Calculated properties

Cd4HgTe5 (Imm2) (+1.5% uniaxial strain along [100], other dimensions held) was studied in r²SCAN, where its avg. NN distance r$_{NN}$ equals 2.851 Å, its distance from cadmium to the closest atom in its first coordination shell equals 2.849 Å and its longest Cd bond length in the first coordination shell equals 2.858 Å.
HfSSe (#156) (+1.5% (0001) biaxial strain, out-of-plane dimension fixed) was studied in PBE+D3(BJ), where its avg. NN distance r$_{NN}$ equals 2.595 Å, its distance from hafnium to the closest atom in its first coordination shell equals 2.551 Å and its longest Hf bond length in the first coordination shell equals 2.684 Å.
Within PBEsol, tin monoselenide (#225) (lattice parameters set to GeSe values) is found to have an avg. NN distance r$_{NN}$ of 2.780 Å and a mean Sn-site bond distance (CN = 6) of 2.780 Å.
Within PBEsol, Ba$_3$C (#193) (lattice parameters set to Ba$_3$N values) is found to have an avg. NN distance r$_{NN}$ of 2.710 Å and a mean C-site bond distance (CN = 6) of 2.710 Å.
Sn2Si4CGe5 (P1) (+3% shear strain between [001] and [010]) was studied in r²SCAN, where its avg. NN distance r$_{NN}$ equals 2.269 Å, its distance from tin to the closest atom in its first coordination shell equals 2.348 Å and its longest Sn bond length in the first coordination shell equals 2.570 Å.
Within PBEsol, LiHg (Pm-3m) (on the lattice of LiMg) is found to have an avg. NN distance r$_{NN}$ of 2.952 Å and a mean Hg-site bond distance (CN = 8) of 2.952 Å.
Within r²SCAN, AlAs$_2$B (#160) (lattice parameters set to GaBAs$_2$ values) is found to have an avg. NN distance r$_{NN}$ of 2.175 Å and a mean Al-site bond distance (CN = 4) of 2.371 Å.
In4Ga2P5As (Pm) (+2% biaxial strain in the (100) plane, other dimensions held) was studied in PBE, where its avg. NN distance r$_{NN}$ equals 2.516 Å, its distance from indium to the closest atom in its first coordination shell equals 2.582 Å and its longest In bond length in the first coordination shell equals 2.713 Å.
GaN$_6$Sc$_5$ (#12) (under +1.5% shear between [001] and [010]) was studied in PBE, where its avg. NN distance r$_{NN}$ equals 2.211 Å, its distance from scandium to the closest atom in its first coordination shell equals 2.211 Å and its longest Sc bond length in the first coordination shell equals 2.282 Å.
In$_4$PSb$_3$ (#8) (+2.4% (010) biaxial strain, out-of-plane dimension fixed) was studied in PBEsol, where its avg. NN distance r$_{NN}$ equals 2.729 Å, its distance from indium to the closest atom in its first coordination shell equals 2.604 Å and its longest In bond length in the first coordination shell equals 2.928 Å.
Within r²SCAN+D3(BJ), WMoS4 (Cm) (-3.6% biaxial strain in the (100) plane, other dimensions held) is found to have an avg. NN distance r$_{NN}$ of 2.376 Å, a distance from molybdenum to the closest atom in its first coordination shell of 2.373 Å and a longest Mo bond length in the first coordination shell of 2.382 Å.
Cu$_3$GaIn$_2$O$_6$ (#12) (lattice parameters set to Cu$_3$In$_2$AlO$_6$ values) was studied in PBEsol, where its avg. NN distance r$_{NN}$ equals 1.884 Å and its mean Ga-site bond distance (CN = 6) equals 2.007 Å.
bismuth oxysulfide (#139) (lattice parameters set to Bi$_2$O$_2$Se values) was studied in PBEsol, where its avg. NN distance r$_{NN}$ equals 2.509 Å and its mean S-site bond distance (CN = 20) equals 3.517 Å.
PbTiO2Se (Pmm2) (on the lattice of PbTiO2S) was studied in rev-vdW-DF2, where its avg. NN distance r$_{NN}$ equals 2.149 Å and its mean Se-site bond distance (CN = 4) equals 2.671 Å.
Within PBEsol, Cu$_2$FeSiTe$_4$ (#42) (+1.6% (001) biaxial strain, out-of-plane dimension fixed) is found to have an avg. NN distance r$_{NN}$ of 2.562 Å, a distance from copper to the closest atom in its first coordination shell of 2.552 Å and a longest Cu bond length in the first coordination shell of 2.557 Å.
A sheet of GeMnP$_2$Te$_6$ was studied in PBEsol, where its avg. NN distance r$_{NN}$ equals 2.515 Å, its vertical distance between the top and bottom atoms equals 3.317 Å, its a-axis lattice constant equals 6.786 Å and its d$_{avg}$ (Te site to first-shell neighbours) equals 2.561 Å.
Ga$_3$O$_4$ (#227) (+1.6% strain along [001], no Poisson relaxation) was studied in PBE, where its avg. NN distance r$_{NN}$ equals 2.055 Å, its distance from gallium to the closest atom in its first coordination shell equals 2.053 Å and its longest Ga bond length in the first coordination shell equals 2.075 Å.
Within PBE, Co$_6$Fe$_6$NiPt (#99) (+3% strain along [100], no Poisson relaxation) is found to have an avg. NN distance r$_{NN}$ of 2.478 Å, a distance from iron to the closest atom in its first coordination shell of 2.431 Å and a longest Fe bond length in the first coordination shell of 2.519 Å.
CuO$_2$Sn (#74) (lattice parameters set to CdSnO$_2$ values) was studied in PBE+D3(BJ), where its avg. NN distance r$_{NN}$ equals 2.078 Å and its mean Cu-site bond distance (CN = 4) equals 2.010 Å.
CoNi$_3$Si$_8$ (#65) (+3% (001) biaxial strain, out-of-plane dimension fixed) was studied in PBE, where its avg. NN distance r$_{NN}$ equals 2.370 Å, its distance from cobalt to the closest atom in its first coordination shell equals 2.352 Å and its longest Co bond length in the first coordination shell equals 2.367 Å.
Within PBEsol, AlInN$_4$Sc$_2$ (#123) (lattice parameters set to Sc$_2$GaAlN$_4$ values) is found to have an avg. NN distance r$_{NN}$ of 2.071 Å and a mean In-site bond distance (CN = 6) of 2.229 Å.
Hf$_3$O$_8$Zr (#47) (lattice parameters set to ZrTi$_3$O$_8$ values) was studied in PBEsol, where its avg. NN distance r$_{NN}$ equals 1.987 Å and its mean Hf-site bond distance (CN = 6) equals 1.995 Å.
Ba$_3$O$_9$Sn$_2$Ta (#123) (lattice parameters set to Ba$_3$TaTi$_2$O$_9$ values) was studied in PBE, where its avg. NN distance r$_{NN}$ equals 2.183 Å and its mean Sn-site bond distance (CN = 6) equals 2.054 Å.
Within PBE, a sheet of cadmium fluoride (uniaxially strained by +0.8% along a shortest lattice vector) is found to have an avg. NN distance r$_{NN}$ of 2.271 Å, a vertical distance between the top and bottom atoms of 1.991 Å, a distance from fluorine to the closest atom in its first coordination shell of 2.271 Å, a longest F bond length in the first coordination shell of 2.283 Å and an in-plane lateral strain of -0.303 %.